Computed values

Crystal, Case, Theory, Remark, Ground-state In partial charge from intrinsic atomic orbitals [e]
amorphous HfO₂/amorphous InGaZnO₄ heterostructure, In atom (bonded to 4 O at 2.03 to 2.12 Å; 3.4 Å from the defect's centre; 5.6 Å into the amorphous InGaZnO4 from the other interface) at an O vacancy (charge +2; 6.3 Å into the amorphous InGaZnO4 from the interface) in a stack, HSE06, one small model of the interface; includes a wider rearrangement of the stack; atoms move off their sites, 1.20
amorphous HfO₂/amorphous In₂O₃ heterostructure, In atom (bonded to 5 O at 2.07 to 2.18 Å; 2.6 Å from the defect's centre; 2.4 Å into the amorphous In2O3 from the interface) at an O vacancy (charge +2; at the interface) in a stack, HSE06, one small model of the interface; includes a wider rearrangement of the stack, 1.20